Calculated properties

Crystal	System	Method	Remark	Result
a-Al₂O₃ with F coverage of 7.2 nm⁻²	surface Al atom (bonded to F and 4 O, and to C of the adsorbate; 1.7 Å below the adsorbate-free surface's top heavy atom) beside intact adsorbed Pt(MeCp)Me3, θ = 0.90 nm⁻²	r2SCAN ΔSCF on r2SCAN+rVV10 geometries	its lab check passed, but had no case like this; one small patch, and a learned potential made the glass; the surface is metastable, as it has a lower form; its calibration, in a metal, may not carry over	Al 2p3/2 BE (vs. E_vac of the adsorbate-free surface, one-point calibration to experiment) 81.38 eV
AlN(0001) surface with three F atoms per four surface Al atoms	surface Al atom (bonded to 3 N and F; 1.8 Å below the adsorbate-free surface's top heavy atom) beside intact adsorbed EtSH, θ = 1.00 nm⁻²	PBEsol ΔSCF on r2SCAN+rVV10 geometries	its lab check passed, but had no case like this; the slab has an unscreened polarization field; the slab's own field lowers the top's lines by roughly 0.55 eV against the substrate's; its calibration, in a metal, may not carry over; a bond of the surface opens	Al 2p3/2 BE (vs. E_vac of the adsorbate-free surface, one-point calibration to experiment) 80.68 eV
bare Al(111) surface	surface Al atom (bonded to 6 Al, and to N of the adsorbate; 0.4 Å above the adsorbate-free surface's top heavy atom; one of 3 alike) beside reacted Sn(NMe2)4 (split into C6H18N3Sn (on Al) and C2H6N (on Al)), θ = 0.91 nm⁻²	r2SCAN ΔSCF on r2SCAN+rVV10 geometries	its lab check passed, but had no case like this; other products may be lower	Al 2p3/2 binding energy (referenced to the Fermi level, calibrated to one measured line) 72.83 eV; Al 2p3/2 binding energy shift relative to the substrate peak 0.18 eV; Al 2p3/2 CLS in the initial-state approximation, relative to the substrate peak 0.09 eV; final-state relaxation term in BE(Al 2p3/2) − BE(substrate Al 2p3/2) 0.09 eV